Computed values

1. W(CO)6 adsorbed on β-Si3N4(0001) with 6.0 NH2 and 6.0 NH per nm², coverage 0.67 per nm², intact: r2SCAN+rVV10 (remark: at best metastable, as a reacted form is lower in r2SCAN+rVV10) minimum non-bonding separation of adsorbate O from surface H 2.45 Å